Calculated properties

At the optB88-vdW//rev-vdW-DF2 level, the NO adlayer on the Al-terminated Ni2Al3(10-11) surface (1.21 nm² surface supercell) (remark: not checked against measurements; at best metastable in rev-vdW-DF2; lies above a mixture of thinner and denser layers in rev-vdW-DF2) shows a ΔE_ads per adsorbate (mean, 8.3 nm^-2, negative = exothermic) of -3.80 eV.